First-principles data

Q: What does HSE06 give for GaSe₃Si (P-31m)?
A: The high-frequency dielectric constant is 8.07, the optical index n is 2.84, the double refraction is 0.728, the reflectivity below the band gap is 0.230 and the high-frequency polarizability α∞ is 19.3 Å³ per formula unit.

Task: estimate the r2SCAN and r2SCAN+rVV10 result for Ba₂Bi₂O₂S₃ (C2/m).
Answer: high-frequency dielectric constant 6.92, ionic part of the relative permittivity 46.9, optical index n 2.63, double refraction 0.805, reflectivity below the band gap 0.202 and high-frequency polarizability α∞ 34.8 Å³ per formula unit

Q: What does r²SCAN give for barium calcium platinum oxide (BaCaPtO₃) (C2/m)?
A: The high-frequency dielectric constant is 5.67, the ionic part of the relative permittivity is 11.1, the optical index n is 2.38, the double refraction is 0.311, the reflectivity below the band gap is 0.167 and the high-frequency polarizability α∞ is 13.5 Å³ per formula unit.

Q: What does r2SCAN and r2SCAN+rVV10 give for cesium bismuth selenide (Cs₃BiSe₃) (P2₁3)?
A: The high-frequency dielectric constant is 4.05, the ionic part of the relative permittivity is 3.60, the optical index n is 2.01, the double refraction is 0.000, the reflectivity below the band gap is 0.113 and the high-frequency polarizability α∞ is 35.2 Å³ per formula unit.